r2SCAN meta-GGA gives amorphous Co71Ta20Hf9 (remark: a learned potential made the glass) a gravimetric density of 11.96 g/cm³, an average coordination number of 12.5, an average bond length d_avg of 2.651 Å and a formation energy of -0.00267 eV atom⁻¹. r2SCAN+rVV10 predicts that Si37.9Zr2.9O14.8N44.4 glass (remark: a learned potential made the glass) has a gravimetric density of 3.137 g/cm³, a Young's modulus of 205 GPa, an average cation coordination of 4.14, an average bond length d_avg of 1.766 Å and a formation energy of -1.50 eV atom⁻¹. r2SCAN meta-GGA predicts that Si27.6B5.7Na2.1O64.7 glass (remark: a learned potential made the glass) has a DC dielectric constant of 4.09. r2SCAN meta-GGA predicts that Ta15.8Ti5.7Nb5.1Zr3.3O70.1 glass (remark: a learned potential made the glass) has a DC dielectric constant of 21.5. r2SCAN meta-GGA gives Al30.9Mg7.8K4.8O56.5 glass (remark: a learned potential made the glass) a DC dielectric constant of 7.89. r2SCAN+rVV10 gives Bi7.2La6.5W3.8Te16.8O65.6 glass (remark: a learned potential made the glass) a gravimetric density of 6.359 g/cm³, a Young's modulus of 45.3 GPa, an average cation coordination of 5.04, an average bond length d_avg of 2.193 Å and a formation energy of -1.83 eV atom⁻¹. r2SCAN meta-GGA predicts that In18.8Sn8.4Zn8Al4.8O60.1 glass (remark: a learned potential made the glass) has a DC dielectric constant of 14.9. r2SCAN meta-GGA predicts that amorphous Fe79B14Si7 (remark: a learned potential made the glass) has a gravimetric density of 7.198 g/cm³, an average coordination number of 12.3, an average bond length d_avg of 2.510 Å and a formation energy of 0.00429 eV atom⁻¹. r2SCAN with HSE06's shift predicts that gallium-indium-tellurium glass (8 at.% Ga, 7 at.% In and 85 at.% Te) (remark: a learned potential made the glass) has a n (λ = 1550 nm) of 4.492. r2SCAN with HSE06's shift gives Ga17.2Zn15.5In10.3O56.9 glass (remark: a learned potential made the glass) a n (λ = 633 nm) of 2.013. r2SCAN meta-GGA predicts that non-crystalline copper-yttrium (74 at.% Cu and 26 at.% Y) (remark: a learned potential made the glass) has a gravimetric density of 7.110 g/cm³, an average coordination number of 11.6, an average bond length d_avg of 2.806 Å and a formation energy of -0.155 eV atom⁻¹. r2SCAN meta-GGA predicts that Al24.9Zn8Si7.2O59.8 glass (remark: a learned potential made the glass) has a DC dielectric constant of 8.00. r2SCAN meta-GGA predicts that amorphous Ti45B32Ta23 (remark: a learned potential made the glass) has a gravimetric density of 8.061 g/cm³, an average coordination number of 11.7, an average bond length d_avg of 2.671 Å and a formation energy of -0.265 eV atom⁻¹. r2SCAN with HSE06's shift predicts that amorphous Ga37Sn33Zn30 oxide (remark: a learned potential made the glass) has a n (λ = 633 nm) of 2.009. r2SCAN+rVV10 predicts that Ti20.1Nb11.3O68.6 glass (remark: a learned potential made the glass) has a gravimetric density of 4.131 g/cm³, a Young's modulus of 99.3 GPa, an average cation coordination of 5.67, an average bond length d_avg of 1.950 Å and a formation energy of -3.11 eV atom⁻¹. r2SCAN+rVV10 gives TiAlHfSiOx glass (Ti:Al:Hf:Si = 43:28:15:14) (remark: a learned potential made the glass) a gravimetric density of 4.361 g/cm³, a Young's modulus of 125 GPa, an average cation coordination of 5.12, an average bond length d_avg of 1.896 Å and a formation energy of -3.28 eV atom⁻¹.